Q: What does r2SCAN+rVV10 give for Ag8Se (I4/mmm)?
A: The modulus of rigidity is 26 GPa and the elastic modulus is 73 GPa.

Q: What does r2SCAN+rVV10 give for the Sn4AgSe5 (1 1 0) surface (I4/m)?
A: The surface energy σ is 0.4 J/m².

Q: What does r2SCAN+U give for RaCaCu2O4 (P4/mmm)?
A: The V/N is 14 Å^3/atom.

Task: estimate the r2SCAN result for Ho2Sn2O7 (Fd-3m).
Answer: modulus of rigidity 105 GPa and elastic modulus 267 GPa

Task: estimate the r2SCAN result for PbZr4C3 (R-3m).
Answer: Fermi velocity (RMS average) 5.61 10⁵ m/s, plasma frequency ωp along a 4.51 eV, ωp,b 4.51 eV and plasma frequency ωp along c 3.08 eV

Task: estimate the r2SCAN result for SnIn2ZnSb4 (I-42m).
Answer: compression modulus 45 GPa

Task: estimate the r2SCAN result for SnAl2Ti5 (I4/mmm).
Answer: compression modulus 116 GPa

Task: estimate the HSE06 result for schafarzikite-type MgSb2O4.
Answer: computed minimum direct energy gap 3.42 eV

Task: estimate the HSE06 with independent particles result for Zr4YO9 (P1).
Answer: electronic dielectric constant ε∞ (HSE06, IPA) 5.55 and linear absorption coefficient at a wavelength of 193 nm from HSE06 hybrid-functional bands 16.18 per μm

Task: estimate the HSE06 result for O'3-sodium nickel oxide.
Answer: phonon mean free path at 50% cumulative lattice thermal conductivity at 300 K (BTE, HSE06) 18.1 nm and relative contribution of four-phonon processes to the scattering of heat-carrying modes at 300 K, from the Boltzmann transport equation with HSE06 9.6 %

Task: estimate the Ziman's formula (on r2SCAN's electron-phonon coupling, with PBEsol's spin-orbit correction) result for Pd12HfLa3 (P4/mmm).
Answer: phonon-limited TCR at 300 K (r2SCAN, including any SOC correction) 0.348 % per K

Task: estimate the r2SCAN+DMFT at 600 K with a fixed double counting, paramagnetic, with an assumed rate for phonons result for Ho2Fe3Al (R-3m).
Answer: DMFT resistivity at 600 K 113 micro-ohm cm

Q: What does r2SCAN, with independent particles give for BiPtBa (P-6m2)?
A: The extinction coefficient κ of the film at a wavelength of 365 nm is 1.78 and the film refractive index at 365 nm is 2.62.

Task: estimate the r2SCAN+U result for BiMn2O6 (P-31m).
Answer: V/N 11 Å^3/atom

Q: What does HSE06 give for ordered Ga0.5Al0.5Sb (R3m)?
A: The computed minimum direct energy gap is 1.05 eV.

Task: estimate the r2SCAN+rVV10 result for Ge3MoO6 (C2/c).
Answer: theoretical density 4.47 g/cm^3, E_compound − E_competing phases 224 meV per atom and atomization energy per atom 5.09 eV atom⁻¹

Q: What does r2SCAN+U give for CuSmLaBaO5 (Cmmm) (remark: 4f moments left out; the magnetic order is undecided)?
A: The largest atomic magnetic moment is 0.63 μ_B, the saturation magnetic polarisation Js is 0.09 T and the lowest energy among non-FM spin configurations, referenced to FM is 0.0 meV per magnetic atom.

Task: estimate the r2SCAN, from the Fermi surface result for α-tungsten disilicide.
Answer: mean plasma energy ħω_p 2.73 eV
Experiment gives WSi2 (I4/mmm) a plasma energy of 1.8 eV (along c, optical).

Q: What does r2SCAN+rVV10 give for Rb3SbSe4 (Pnma)?
A: The magnetic moment is 0.0 μB/atom.

Q: What does r2SCAN give for the pyrochlore cadmium pyrotantalate (1 1 1) surface (remark: may be polar)?
A: The surface energy σ is 2.0 J/m².

Q: What does HSE06 give for GaCuSiSe4 (I-4)?
A: The computed E_gap is 2.6 eV.

Q: What does r2SCAN give for the NbNaO2 (0001) surface (P6_3/mmc)?
A: The ionisation energy is 2.7 eV.

Task: estimate the HSE06 result for BiYCaSrO6 (P2_1).
Answer: computed E_gap 3.8 eV

Q: What does r2SCAN give for CoSrSi (P4/nmm)?
A: The lowest plasma frequency ωp along any direction is 3.16 eV, the maximum plasma frequency over all directions is 3.55 eV, the plasma frequency ωp along a is 3.16 eV, the ωp,b is 3.16 eV, the plasma frequency ωp along c is 3.55 eV and the Fermi velocity (RMS average) is 4.50 10⁵ m/s.

Q: What does r2SCAN+rVV10, from the Fermi surface give for LiSr4In3 (R-3m)?
A: The mean plasma energy ħω_p is 3.28 eV.

Task: estimate the r2SCAN result for BiPt2Te3 (P-3m1).
Answer: modulus of rigidity 26 GPa and elastic modulus 68 GPa

Task: estimate the r2SCAN result for a (10-11) slab of cadmium aluminate (CdAl2O4) (R-3) (remark: perhaps lowered by a distortion).
Answer: surface energy σ 1.4 J/m²

Q: What does r2SCAN give for GaFe3Ge2 (P6/mmm)?
A: The V/N is 15 Å^3/atom.

Task: estimate the r2SCAN result for La3Cu2 (I4/mmm).
Answer: largest atomic magnetic moment 0.15 μ_B, saturation magnetic polarisation Js 0.06 T, spin polarization ratio at the Fermi energy (absolute value) 4 % and lowest energy among non-FM spin configurations, referenced to FM 13 meV per magnetic atom

Q: What does r2SCAN give for double perovskite OsNd2LiO6?
A: The theoretical density is 7.96 g/cm^3 and the E_compound − E_competing phases is -38 meV per atom.

Q: What does HSE06 give for orthorhombic CaGe2O5?
A: The 300 K lattice thermal conductivity (LTC) along a from the Peierls–Boltzmann equation using HSE06 is 7.19 W m⁻¹ K⁻¹, the κL along b at 300 K (BTE, HSE06) is 10.87 W m⁻¹ K⁻¹, the lattice thermal cond. κ_latt ∥ c (T = 300 K, HSE06, Boltzmann eq.) is 10.90 W m⁻¹ K⁻¹, the phonon mean free path at 50% cumulative lattice thermal conductivity at 300 K (BTE, HSE06) is 58.9 nm, the direction-averaged LTC in the isotopically pure limit at 300 K (phonon BTE at the HSE06 level) is 9.83 W m⁻¹ K⁻¹ and the relative contribution of four-phonon processes to the scattering of heat-carrying modes at 300 K, from the Boltzmann transport equation with HSE06 is 3.5 %.

Q: What does HSE06 give for petedunnite (CaZnSi2O6) (C2/c)?
A: The computed minimum direct energy gap is 6.36 eV.